DFT (r2SCAN) run on titanium gallium carbide (Ti₃GaC) (space group Cmcm, #63) finished: atomic volume = 14.0 Å³/atom
DFT (LDA) run on magnesium cadmium mercury selenide (Mg₂CdHgSe₄) (space group P3m1, #156), (112̄0) slab, d_slab = 4.3 Å (remark: doubtful: it includes the strain energy of another functional's geometry) finished: surface energy σ = 0.44 J/m²
hybrid DFT (HSE06) run on TaTi2C2Si (space group P-3m1), neutral Si-on-C antisite (next to 3 Ta and 3 Ti), 48-atom cell, from the pure elements (remark: doubtful: it includes the strain energy of another functional's geometry) finished: formation energy = 4.01 eV
hybrid DFT (HSE06) run on (110)-oriented B2 PtSc surface (space group Pm3̄m, #221), d_slab = 6.9 Å finished: calculated band gap Eg = 0.00 eV; vs experiment: bulk PtSc (CsCl type, Pm-3m): band gap = 0 eV (a metal, no gap)
HSE12s run on calcium iron silicide (CaFe₂Si₂) (space group I4/mmm, #139), (101) slab, d_slab = 7.2 Å finished: N(E) within ~0.2 eV of EF = 0.325 states/eV per atom, spin polarization ratio near the Fermi energy = 61.32 %, largest atomic spin magnetic moment = 3.021 μ_B
DFT (PBEsol) run on cobalt silicide (Co₈Si) (space group I4/mmm, #139), zinc replacing cobalt (Zn_Co) (next to 11 Co and 1 Si), sublattice concentration 1/24 finished: ΔE_sub = 0.25 eV
DFT (PBEsol) run on AgScP₂Se₆, sulfur replacing selenium (S_Se) in a sheet, sublattice concentration 1/18 finished: CBM depth below vacuum = 4.08 eV
HISS run on WSTe (space group R3m, #160), freestanding sheet, N = 4 layers finished: electron effective mass = 0.58 m_0
HSE06+D3(BJ) run on Sb₂STe₂ (space group Cm, #8) finished: calculated largest spacing between adjacent energy levels near the Fermi level = 0.205 eV, calculated highest occupied to lowest unoccupied eigenvalue gap = 0.205 eV
DFT (PBEsol) run on hafnium titanium chromium nitride (Hf₂Ti₂Cr₃N₇) (space group R3m, #160), arsenic replacing nitrogen (As_N) (site 6 of 7), doped with 14.3% arsenic finished: unit-cell parameter a = 3.052 angstrom, cell length c = 54.11 angstrom, average distance from the dopant site to its 6 nearest neighbors = 2.657 angstrom, relative change in volume per atom = 9.129 %
MS1 run on TiPo (space group P6₃/mmc, #194) finished: N(E) within ~0.2 eV of EF = 0.697 states/eV per atom, average electron speed at the Fermi level = 2.078 10⁵ m/s
hybrid DFT (HSE06) run on lithium lanthanum arsenide (Li₃LaAs₂) (space group P3̄m1, #164), (101̄0) slab, d_slab = 7.5 Å finished: calculated band gap Eg = 1.05 eV